Calculated properties

C-doped m-Hf0.5Zr0.5O2 (P21/c), 3.12% of anion sites substituted, with 3.12% compensating O vacancies, stress-free, one quasi-random Hf16Zr16C2O60 cell; HSE06 hybrid DFT; mean static dielectric constant at fixed strain 18.2; minimum principal static dielectric constant (clamped, constant strain) 16.1; middle eigenvalue of the static dielectric tensor at fixed strain 18.9; greatest principal value of the static relative permittivity tensor at zero strain change 19.6
V_O–H complex near the o-Hf0.5Zr0.5O2(100)/a-SiO2 interface, 5.7 Å into the amorphous SiO2 from interface 1; HSE06 hybrid DFT (remark: one site in one model; includes a wider rearrangement of the stack; the passivant doesn't stay bonded at the defect; not checked against measurements); binding energy (positive if bound) relative to a free H atom (Fermi level at the VBM of orthorhombic Hf0.5Zr0.5O2) 4.12 eV
hydrogen-doped TiO2 in the anatase (I41/amd) structure (H on 0.781% of O sites, 4.6×10²⁰ H atoms per cm³), periodic array of neutral dopants, at the undoped r2SCAN lattice, no spin-orbit coupling; TASK on r²SCAN geometries (remark: not checked against measurements); impurity scattering potential for electrons (rms matrix element times cell volume) at q = 0.66 Å⁻¹ and 0.12 eV from the conduction band edge 9 eV Å³
elementary step *N2H4 → 2 *NH2 on Rh(111) in the presence of 9.9 preadsorbed CO species per nm², 1.01 nm² cell; harmonic transition-state theory on r²SCAN+rVV10//rev-vdW-DF2 (remark: the same calculation in rev-vdW-DF2 missed its lab check on clean surfaces' barriers; any barrier to entering the layer is left out; the slab's lower magnetic state isn't used); log10 γ (reaction probability per gas-phase collision with the surface, no blocking by the layer, 300 °C) 0.0
wurtzite GaN [P63mc], beryllium-manganese pair (Be(Ga)–Mn(Ga)), in its lowest form at each charge; r2SCAN meta-GGA (remark: not checked against measurements); charge-state +1 relaxation volume, Fermi level pinned to the valence band edge -7.1 Å3; relaxation volume ΔV_rel of the +1 charge state, Fermi energy at the conduction band edge -1.4 Å3; dE_f/dε_∥ ((001) biaxial strain, tension positive, charge state +1, EF = E_VBM) 158 meV/%; strain sensitivity of the defect formation energy under [100] uniaxial tensile stress, signed minimum over orientations (q = +1, Fermi level at VBM) 47 meV/%; max ∂E_form/∂ε for [100] uniaxial stress, tension positive, maximum taken over orientations, charge state q = +1, εF = VBM 56 meV/%
GaSb [F-43m], under a constant hydrostatic tension of 2 GPa, in shear on (111) along [11-2], other stresses relaxed, stress and strain counted from the hydrostatic state; r2SCAN meta-GGA; lowest vibrational frequency of a small supercell strained 24.5% in shear (rigid translations removed, imaginary shown as negative) 1.39 THz
CdSe [F-43m], cleavage on the (100) plane, with a stepped cut in a cell of 6.13 × 6.13 Å; r²SCAN+rVV10 on r²SCAN geometries (remark: not checked against measurements; may depend on the slab's thickness); work of cleavage into two relaxed surfaces with the energetically most favourable structure found at the r2SCAN level 1.131 J/m2
wurtzite Al0.75Sc0.25N with Si on 8.33% of the cation sites and C on 8.33% of the anion sites, stress-free, one quasi-random Al32Sc12Si4C4N44 cell, uniform polarization reversal through the layered hexagonal structure; DFT-LDA (remark: not checked against measurements); polarization switching barrier 128.7 meV per formula unit; end-point energy difference of the switching path (final minus initial) at fixed dopant arrangement 43.2 meV per formula unit; ferroelectric polarization Ps along c, half of the total reversal 2P_s 117.7 μC/cm2
Mo GB diffusion in bcc W (along the Σ3(111)[1-10] STGB); DFT (PBEsol) (remark: the same calculation in r2SCAN missed its lab check); ΔE_seg (reference: most stable solute site in bulk W, negative = segregation favored) -0.11 eV
hydrolytic cleavage of the silicon–oxygen bond of the SiO2 model compound Si(OH)2F-OSiH3 by H2O in an aqueous medium, 1 further explicit water, in pure water, associative path; ωB97M-V/SMD//B3LYP-D4 (remark: this method missed its lab check; the change with temperature is unreliable); largest free energy barrier at 80 °C measured from the reactants or any preceding minimum 90.4 kJ/mol; log10 k (Eyring, per bond, k in s⁻¹, 80 °C, pure water) -0.5; largest free energy barrier at 160 °C measured from the reactants or any preceding minimum 104.6 kJ/mol; log10 k (Eyring, per bond, k in s⁻¹, 160 °C, pure water) 0.3
zircon-type ZrSiO4, lanthanum-lanthanum pair (La(Zr)–La(Zr)), charge +2, spin 2, about C2 symmetry, nucleus: O with 1 Si at 1.60 Å, 1 Zr at 2.15 Å and 1 La at 2.46 Å, 2.4 Å from the atom with the most spin, mean of 2 alike; PBEsol on HSE06 geometries (remark: the defect's images may have set the spin's place); a_iso(¹⁷O) -0.94 MHz; A_dip(¹⁷O) (A∥ = A_iso + 2A_dip) -5.19 MHz; ¹⁷O nuclear quadrupole coupling e²Qq/h 3.54 MHz; local spin population from Voronoi analysis 0.129 electrons
otherwise H-covered Si(001)-2×1, band of the Si-Cl stretch of Cl bonded to Si (one mode per cell) at the reacting site before the step Cl* + H* → HCl(g) (with both atoms from the first of two neighbouring top atoms that aren't dimerised (SiH-Cl and SiH-H); each site atom also has an outer H), 2.4 nm² cell; DFT (PBEsol); ω_harm 521 cm^-1
transition state for B penetration into the Mo(111) surface, 1.9 B atoms/nm², between its most stable site on the surface and that up to 2.15 Å deep; rev-vdW-DF2 (remark: a whole plane shifted sideways, so it may depend on the slab's size); z(B) − z(top atoms of clean surface) -1.84 Å; distance between B and the closest Mo atom 2.07 Å; AIM atomic charge q_B -0.72 e
C [Fd-3m], substitutional hafnium dopant (Hf(C)), charge -1, spin 1/2, about D2d symmetry, nucleus: C with 3 C at 1.49 Å and 1 Hf at 1.92 Å, 1.92 Å from the atom with the most spin, mean of 4 alike; HSE06 hybrid DFT; ¹³C isotropic hyperfine parameter a_iso -9.73 MHz; ¹³C anisotropic hyperfine parameter b (A∥ = a + 2b) -0.46 MHz; local spin population from Voronoi analysis 0.026 electrons; Ns↑ − Ns↓ in the atom's PAW sphere -0.002 electrons; p-projected spin magnetization within the atom's PAW sphere -0.009 electrons
Si2N2O [Cmc21], scandium replacing silicon (Sc(Si)), charge 0, spin 1/2, about C1 symmetry, nucleus: N with 3 Si at 1.72 to 1.73 Å, 2.76 Å from the atom with the most spin; PBEsol on HSE06 geometries; a_iso(¹⁴N) 0.78 MHz; nitrogen-14 anisotropic hyperfine parameter (A∥ − a)/2 3.13 MHz; quadrupolar coupling constant CQ for nitrogen-14 -1.62 MHz; local spin population from Voronoi analysis 0.060 electrons
regular Si atom (as a self-trapping site) near the interface of SiO2 on Si(001), 4.0 Å into the amorphous SiO2 from interface 2, at a site bonded to 4 O; r2SCAN meta-GGA (remark: one site in one model; shallow levels aren't counted); Fermi-level-independent charge state within the band gap of Si 0.00 e
vacancy-mediated diffusion of substitutional Cu paired with a vacancy on the Ru sublattice along the Σ3 (112)[1-10] symmetric tilt boundary of CsCl-type RuAl; DFT (PBEsol) (remark: not checked against measurements); Em along [1-10] 2.40 eV
monoclinic ZrO2, calcium-nitrogen pair (Ca(Zr)–N(O)), in its lowest form at each charge; DD-r²SCAN (remark: the supercell may bias an open shell's anisotropy; not checked against measurements); lowest of the three principal elastic dipole components, charge +2, Fermi level pinned to the VBM (positive = lattice dilation) 7.2 eV; second-largest principal value of the elastic dipole tensor Pij at q = +2 with the Fermi level at the valence band edge (positive sign for expansion) 16.6 eV; highest principal component of the elastic dipole tensor, P_max (charge state +2, Fermi level at the valence band maximum, positive for expansion of the host) 21.8 eV
Ge-Ge bond oxidation by aqueous peracetic acid (Ge cluster model Ge(GeH3)(OH)F-GeH3), 3 further explicit waters, etchant at 1 mol/L, multistep oxidation; B3LYP-D4/C-PCM (remark: this method missed its lab check; B3LYP-D4 and ωB97M-V disagree, so the saddle may be misplaced; ωB97M-V's barriers for Ge and SiGe are far above those from measured etch rates); Gibbs free energy increase at 25 °C between the two points that define the ωB97M-V barrier 73.4 kJ/mol
non-crystalline In-Zn oxide of metal composition In:Zn = 1:1, O atom (bonded to 3 In and 1 Zn; 3.98 Å from the defect) at an O vacancy (charge +2; the missing O was bonded to 1 In and 2 Zn; nearest metals Zn at 2.0 Å, In at 2.1 Å, Zn at 2.4 Å, Zn at 3.4 Å and Zn at 3.4 Å); HSE06 on r²SCAN geometries (remark: such values missed their lab check; a learned potential made the glass; includes a lasting rearrangement of the glass); C_Q(¹⁷O) -1.34 MHz
CO2 adsorbed on Al-terminated Ni2Al3(10-11); detailed balance with unit sticking on RPBE//rev-vdW-DF2 (remark: the same calculation in rev-vdW-DF2 missed its lab check on binding energies); common logarithm of the desorption rate coefficient k_des in s⁻¹ at 200 °C 4.1; common logarithm of the desorption rate coefficient k_des in s⁻¹ at 300 °C 6.3; common logarithm of the desorption rate coefficient k_des in s⁻¹ at 400 °C 7.8
monoclinic HfO2 [P21/c], magnesium-zirconium pair (Mg(Hf)–Zr(Hf)), charge 0, atom: Mg with 7 O at 2.03 to 2.33 Å, part of the defect; HSE06 ΔSCF on r²SCAN geometries (remark: such values missed their lab check, which had only other elements; the frozen core may make Mg's shifts 10 to 20% too large); Mg 2p BE shift referenced to the magnesium-on-hafnium defect with charge -2 0.64 eV
amorphous In2O3, O atom (bonded to 4 In; to 3 In without the defect; 2.48 Å from the defect) at interstitial H (charge -1; as H on metal; nearest metals In at 1.8 Å, In at 2.0 Å, In at 2.9 Å, In at 3.1 Å and In at 3.1 Å); r2SCAN meta-GGA (remark: not checked against measurements; a learned potential made the glass; usually not the lowest form at this charge; includes a lasting rearrangement of the glass; without the cell's charged background, about 0.2 eV higher per unit of positive charge; with the core hole its sign may differ); ΔEB(O 1s, initial state) with respect to the pristine-film O average -0.03 eV; initial-state O 1s core-level binding energy shift relative to the same atom in the defect-free structure 0.03 eV
monoclinic Ga2O3, nitrogen-zinc pair (N(O)–Zn(Ga)), in its lowest form at each charge; DD-r²SCAN (remark: not checked against measurements); P_min (q = 0), lowest principal value of the elastic dipole tensor Pij (P > 0 for expansion) -3.2 eV; second-largest principal component of the elastic dipole tensor for charge state 0 (positive if the defect expands the lattice) 7.7 eV; highest principal component of the elastic dipole tensor, P_max (charge state 0, positive for expansion of the host) 13.2 eV